Computed values

Q: What does r2SCAN give for Cs<sub>3</sub>Cu<sub>2</sub>Br<sub>6</sub> (I4/mmm)?
A: The total magnetic moment per atom is 0.00 Bohr magnetons per atom.

Task: estimate the HSE06 result for Tb<sub>2</sub>C<sub>2</sub>Te (C2/c) (remark: 4f levels left out).
Answer: computed band gap E<sub>g</sub> 0.00 eV

Q: What does r2SCAN+rVV10 give for Bi<sub>3</sub>O<sub>3</sub>S (R-3)?
A: The theoretical density is 8.61 g/cm3, the energy above the lowest-energy combination of other phases is 136 meV/atom, the E<sub>coh</sub> per atom is 3.73 eV per atom and the D(E<sub>F</sub>) is 0.26 per eV per atom.

Q: What does r2SCAN+rVV10 give for Au<sub>2</sub>TlSb<sub>2</sub> (C2/m)?
A: The shear modulus of elasticity is 21 GPa and the modulus of elasticity is 55 GPa.

Task: estimate the r2SCAN result for oxygen in an interstitial position in Co<sub>4</sub>Ni<sub>15</sub>Ge (P4/mmm).
Answer: binding energy of a single interstitial O atom -0.09 eV, change in cell volume induced by one extra oxygen atom 9.5 Å3 and change in total magnetization of the cell upon insertion of one O atom -0.01 μB

Task: estimate the r2SCAN+rVV10 result for BaMg<sub>2</sub>Ge<sub>2</sub> (I4/mmm).
Answer: elongation of the crystal's equilibrium form 1, flatness of the equilibrium crystal shape 1.44, fractional area of the dominant set of symmetry-equivalent faces on the Wulff polyhedron 68 %, weighted surface energy γ̄ (Wulff shape) 0.792 J m-2, formation energy E<sub>f</sub> of 5 nm NPs -0.411 eV per atom and sphericity of the equilibrium crystal shape 0.90

Q: What does HSE06 give for InAsSe (P3m1)?
A: The computed minimum direct band gap is 0.16 eV and the bandgap calculated with spin–orbit coupling (SOC) is 0.14 eV.

Q: What does r2SCAN+rVV10 give for Y2Si3O3N4 (P21)?
A: The cell volume per atom is 11.8 Å³ per atom.

Q: What does r2SCAN give for Sr<sub>6</sub>Y<sub>2</sub>Al<sub>4</sub>O<sub>15</sub> (C2)?
A: The theoretical density is 4.50 g/cm3, the energy above the lowest-energy combination of other phases is -9 meV/atom and the E<sub>coh</sub> per atom is 6.16 eV per atom.

Task: estimate the r2SCAN result for ZrCoSi<sub>3</sub> (Cmmm).
Answer: cell volume per atom 14.8 Å³ per atom

Task: estimate the r2SCAN result for SrNdCuS3 (Pnma) (remark: 4f moments left out).
Answer: total magnetic moment per atom 0.00 Bohr magnetons per atom

Q: What does a search for surface states (r2SCAN) give for ZrOSe (P2<sub>1</sub>3) (face: (1 1 1), atoms: as cut)?
A: The computed part of the energy gap E<sub>g</sub> taken up by surface states is 0.29 eV, the computed band gap narrowing due to occupied surface states is 0.02 eV and the computed extent of unoccupied surface states into the band gap is 0.27 eV.

Task: estimate the vdW-DF3-opt2 result for RbKO (R-3m).
Answer: formation enthalpy -1.15 eV per atom

Task: estimate the r2SCANh result for Mg<sub>7</sub>Al<sub>16</sub>SnGe<sub>8</sub>N<sub>32</sub> (I-42m).
Answer: computed band gap E<sub>g</sub> 1.08 eV

Task: estimate the r2SCAN result for a Ta<sub>4</sub>Os(11-20) slab (R-3m).
Answer: surface energy γ 2.81 J m-2

Task: estimate the r2SCANh result for Ti15Sn8GeO48 (C2).
Answer: cell volume per atom 10.6 Å³ per atom

Q: What does r2SCAN give for a Lu<sub>2</sub>FeAl<sub>3</sub>(21-31) slab (R-3m)?
A: The surface energy γ is 1.59 J m-2.

Q: What does r2SCAN give for a dilute Hf solute in HfW15C16 (Fmm2)?
A: The dopant solution energy is 0.37 eV, the dopant solution energy at the solubility limit is 2.54 eV, the dopant relaxation volume is 4.1 Å3 and the solute-vacancy binding energy is 0.73 eV.

Task: estimate the r2SCAN result for CoAs (cobalt arsenide) (Pnma).
Answer: shear modulus of elasticity 86 GPa and modulus of elasticity 219 GPa

Task: estimate the DD-r2SCANH with spin-orbit coupling result for Sr3AlHO4 (I4/mcm).
Answer: E<sub>g</sub>^dir − E<sub>g</sub> (DD-r2SCANH) 0.02 eV

Q: What does HSE06 give for GaGeO<sub>3</sub> (P2<sub>1</sub>/c)?
A: The computed minimum direct band gap is 3.90 eV, the bandgap calculated with spin–orbit coupling (SOC) is 3.81 eV, the theoretical density is 5.32 g/cm3 and the energy above the lowest-energy combination of other phases is 125 meV/atom.

Q: What does r2SCAN give for ScFe<sub>10</sub>Si<sub>2</sub> (Immm)?
A: The maximum local magnetic moment is 2.81 μB, the magnetisation μ<sub>0M</sub> is 1.69 T, the spin polarization ratio at the Fermi energy (absolute value) is 17 % and the energy of the lowest non-ferromagnetic order relative to the ferromagnetic state is 156 meV per magnetic atom.

Task: estimate the r2SCAN+rVV10 result for Bi<sub>2</sub>TeSe<sub>2</sub> (R3m).
Answer: formation enthalpy -0.39 eV per atom
In experiments on Bi2TeSe2 (R-3m), the formation enthalpy is -0.265 eV/atom.

Q: What does the study of doping limits (r2SCAN, against HSE06's band edges) give for wurtzite-derived beryllium silicon nitride?
A: The p-type doping limit relative to the valence band maximum is 1.60 eV, the n-type pinning energy below the CBM is 1.74 eV and the larger of the n-type and p-type doping limits is 1.74 eV.